DFT results

GaPO4 in I4_1
functional: r²SCAN
net spin moment: 0.00 μB per atom

cesium beryllium molybdenum oxide (Cs2BeMoO4) in F-43m
functional: r²SCAN
formation energy per atom: -1.95 eV atom⁻¹

potassium lead oxide (K2Pb2O3) in I2_13
functional: HSE
calculated band gap: 2.26 eV

Ag22Cd14Zn8S9 in P-4m2
functional: r²SCAN
net spin moment: 0.00 μB per atom